{"compound": "Mn5Fe(PO4)6", "space_group": "P1", "method": "r²SCAN+U", "stiffness matrix element C45 [GPa]": 1.1, "stiffness matrix element C46 [GPa]": 14.1, "stiffness matrix element C56 [GPa]": -7.6}
{"compound": "Sc5O6 (scandium oxide)", "space_group": "C2/m", "method": "r2SCAN meta-GGA", "stiffness matrix element C44 [GPa]": 118, "stiffness matrix element C55 [GPa]": 120, "stiffness matrix element C66 [GPa]": 106, "stiffness matrix element C15 [GPa]": -16.2, "stiffness matrix element C25 [GPa]": 21.7, "stiffness matrix element C35 [GPa]": 1.0}